With r2SCAN+rVV10, we obtain for Y-doped wurtzite GaN with Y on 33.3% of cation sites ((0001)-oriented film at +2% biaxial strain, single Ga$_{32}$Y$_{16}$N$_{48}$ special quasirandom structure, monodomain) (remark: not checked against measurements) a piezoelectric tensor component e$_{33}$ of 2.15 C/m2, a piezoelectric tensor component e$_{31}$ of -0.56 C/m2, a piezoelectric tensor component e$_{15}$ of -0.23 C/m2 and a substrate-clamped piezoelectric coefficient (e$_{31}$,f) of -1.70 C/m2.

Calculations on Gd- and Ta-codoped o-HfO$_2$ (Pca2₁), Gd at 12.5% and Ta at 12.5% of the cation sublattice (unstressed, one Hf$_{24}$Gd$_4$Ta$_4$O$_{64}$ special quasi-random structure, single-domain, long axis labelled 1, positive 3 along the polarization relative to the fluorite parent phase) with LDA (remark: not checked against measurements) yield a piezoelectric tensor component e$_{33}$ of -1.72 C/m2, a piezoelectric tensor component e$_{31}$ of -1.44 C/m2, a piezoelectric tensor component e$_{32}$ of -1.42 C/m2, a piezoelectric tensor component e$_{15}$ of -0.17 C/m2 and a piezoelectric tensor component e$_{24}$ of 0.80 C/m2.

With r²SCAN, we obtain for B-doped wurtzite Al$_{0.67}$Sc$_{0.33}$N with B on 8.33% of cation sites ((0001)-oriented film at +3% biaxial strain, single Al$_{28}$Sc$_{16}$B$_4$N$_{48}$ special quasirandom structure, monodomain) (remark: not checked against measurements; functionals disagree widely) a piezoelectric tensor component e$_{33}$ of 3.22 C/m2.

Calculations on wurtzite AlN with Gd on 33.3% of the cation sites ((0001) film at -3% biaxial strain, one quasi-random Al32Gd16N48 cell, single domain) with r2SCAN+rVV10 (remark: not checked against measurements) yield a piezoelectric tensor component e$_{33}$ of 1.01 C/m2, a piezoelectric tensor component e$_{31}$ of -0.89 C/m2, a piezoelectric tensor component e$_{15}$ of -0.82 C/m2 and a substrate-clamped piezoelectric coefficient (e$_{31}$,f) of -1.34 C/m2.

With r²SCAN, we obtain for wurtzite ZnO with Mg on 66.7% of the cation sites ((0001) film at 0% biaxial strain, one quasi-random Mg32Zn16O48 cell, single domain) (remark: not checked against measurements) a piezoelectric tensor component e$_{33}$ of 1.60 C/m2, a piezoelectric tensor component e$_{31}$ of -0.65 C/m2, a piezoelectric tensor component e$_{15}$ of -0.43 C/m2 and a substrate-clamped piezoelectric coefficient (e$_{31}$,f) of -1.61 C/m2.

With r²SCAN, we obtain for polar orthorhombic (Pca21) HfO$_2$ with Gd on 6.25% of the cation sites and compensating vacancies on 1.56% of the O sites (biaxially strained (-1%) (001) film, one Hf$_{30}$Gd$_2$O$_{63}$ special quasi-random supercell, monodomain state, direction 1 the long axis and direction 3 the polar axis, with P measured from fluorite) (remark: not checked against measurements) a piezoelectric tensor component e$_{33}$ of -1.00 C/m2, a piezoelectric tensor component e$_{31}$ of -1.20 C/m2, a piezoelectric tensor component e$_{32}$ of -1.39 C/m2, a piezoelectric tensor component e$_{15}$ of -0.14 C/m2 and a piezoelectric tensor component e$_{24}$ of 0.67 C/m2.

With r2SCAN+rVV10, we obtain for Sc-doped wurtzite AlN with Sc on 8.33% of cation sites ((0001)-oriented film at -3% biaxial strain, single Al$_{44}$Sc$_4$N$_{48}$ special quasirandom structure, monodomain) (remark: not checked against measurements) a piezoelectric tensor component e$_{33}$ of 1.11 C/m2, a piezoelectric tensor component e$_{31}$ of -0.78 C/m2, a piezoelectric tensor component e$_{15}$ of -0.53 C/m2 and a substrate-clamped piezoelectric coefficient (e$_{31}$,f) of -1.11 C/m2.

Calculations on wurtzite GaN with Be on 12.5% of the cation sites and compensating vacancies on 4.17% of the N sites (stress-free, one quasi-random Ga42Be6N46 cell, single domain) with LDA (remark: not checked against measurements) yield a piezoelectric tensor component e$_{33}$ of 0.77 C/m2, a piezoelectric tensor component e$_{31}$ of -0.45 C/m2, a piezoelectric tensor component e$_{15}$ of -0.29 C/m2 and a substrate-clamped piezoelectric coefficient (e$_{31}$,f) of -0.64 C/m2.

Calculations on Ga- and Nb-codoped o-ZrO$_2$ (Pca2₁), Ga at 6.25% and Nb at 6.25% of the cation sublattice (unstressed, one Zr$_{28}$Ga$_2$Nb$_2$O$_{64}$ special quasi-random structure, single-domain, long axis labelled 1, positive 3 along the polarization relative to the fluorite parent phase) with HSE06 (remark: not checked against measurements) yield a piezoelectric tensor component e$_{33}$ of -1.77 C/m2, a piezoelectric tensor component e$_{31}$ of -3.08 C/m2, a piezoelectric tensor component e$_{32}$ of -2.24 C/m2, a piezoelectric tensor component e$_{15}$ of -0.51 C/m2 and a piezoelectric tensor component e$_{24}$ of 0.79 C/m2.

Calculations on wz-Zn$_{0.67}$Mg$_{0.33}$O with La and compensating vacancies on 12.5% and 6.25% of the cation lattice sites, respectively (fully relaxed, single Zn$_{23}$Mg$_{16}$La$_6$O$_{48}$ SQS, single domain) with PBEsol (remark: not checked against measurements) yield a piezoelectric tensor component e$_{33}$ of 1.35 C/m2, a piezoelectric tensor component e$_{31}$ of -0.28 C/m2, a piezoelectric tensor component e$_{15}$ of -0.34 C/m2 and a substrate-clamped piezoelectric coefficient (e$_{31}$,f) of -0.95 C/m2.

With r²SCAN, we obtain for wz-AlN with Zr and compensating vacancies on 18.8% and 6.25% of the cation lattice sites, respectively (fully relaxed, single Al$_{36}$Zr$_9$N$_{48}$ SQS, single domain) (remark: not checked against measurements) a piezoelectric tensor component e$_{33}$ of 1.84 C/m2, a piezoelectric tensor component e$_{31}$ of -0.49 C/m2, a piezoelectric tensor component e$_{15}$ of -0.28 C/m2 and a substrate-clamped piezoelectric coefficient (e$_{31}$,f) of -1.29 C/m2.

Calculations on wurtzite AlN with Mg on 25% of the cation sites and Ta on 12.5% of the cation sites ((0001) film at +1% biaxial strain, one quasi-random Al30Mg12Ta6N48 cell, single domain) with PBEsol (remark: not checked against measurements) yield a piezoelectric tensor component e$_{33}$ of 2.53 C/m2, a piezoelectric tensor component e$_{31}$ of -0.55 C/m2, a piezoelectric tensor component e$_{15}$ of -0.22 C/m2 and a substrate-clamped piezoelectric coefficient (e$_{31}$,f) of -2.10 C/m2.